First-principles data

Formula & Space group & System & Theory & Remark & Surface energy referenced to the bulk and molecular H2 [J m-2] \\
\hline
ordered Si0.5Ge0.5 (11-20) surface & R3m & H-terminated 9.9 Å slab & PET-OMat-S (machine-learned potential) & - & 0.158 \\
4H diamond (C) & P63/mmc & (0001) face, H-terminated 8.3 Å slab & PW91 & - & -1.058 \\
Ge2Si (100) surface & Pmn21 & H-terminated 7.8 Å slab & rev-vdW-DF2 & doubtful: it includes the strain energy of another functional's geometry & 0.395 \\
GeSi5 (100) surface & Imm2 & H-terminated 7.8 Å slab & PET-MAD-S 1.6 (machine-learned potential) & - & 0.268 \\
ordered Sn0.75Ge0.25 (11-20) surface & P3m1 & H-terminated 4.5 Å slab & PET-OMat-S (machine-learned potential) & - & 0.340 \\
4H-SiC (10-10) surface & P63mc & H-terminated 5.4 Å slab & LDA & doubtful: it includes the strain energy of another functional's geometry & -0.149 \\
SnGe & R-3m & (0001) surface, 21.2 Å film, hydrogen-capped & r2SCAN & doubtful: it includes the strain energy of another functional's geometry & 0.449 \\
ordered Si0.5Ge0.25Sn0.25 (11-20) surface & R3m & H-terminated 6.2 Å slab & MACE-MPA-0 (machine-learned potential) & - & 0.145 \\